Simulation summary

With HSE06-D3(BJ) on r²SCAN+rVV10 geometries, we obtain for a bilayer of α-In2Se3-type Al2Se3 (fourfold side down) midway between AbBcA BcCaB and AbBcA CaAbC stacking (sites lettered from the bottom, anions in capitals) (remark: not checked against measurements; sensitive to the layer spacing, which this method didn't relax) an energy relative to AbBcA BcCaB stacking of 26.24 meV per unit cell.